Computed values

[DFT-r2SCAN] amorphous InGaZnO4, O atom (bonded to 2 In and 1 Zn; 3.31 Å from the defect) at an O vacancy (charge 0; the missing O was bonded to 2 Ga and 2 Zn; nearest metals Ga at 1.4 Å, Zn at 1.6 Å, Zn at 2.3 Å, Ga at 2.4 Å and Zn at 3.5 Å) (remark: such values missed their lab check; a learned potential made the glass): ¹⁷O quadrupole coupling constant (C_Q) = 4.48 MHz, electric-field-gradient (EFG) asymmetry η = 0.58